Within r²SCAN+rVV10, bis(cyclopentadienyl)cobalt adsorbed on a full inhibitor layer of acetylacetone (enol) (bound by Hacac → C5H7O2* + ½ H2; 2.7 per nm²) on bare Cu(111) slab (1.48 nm² supercell) (remark: the inhibitors move aside, over an unknown barrier) is found to have a minimum interatomic distance between C of the adsorbed molecule and Cu of the substrate surface of 2.44 Å, a precursor Co height above the top non-hydrogen atom of the undisturbed layer of 0.6 Å and an adsorbate net charge from Bader analysis of 0.10 e.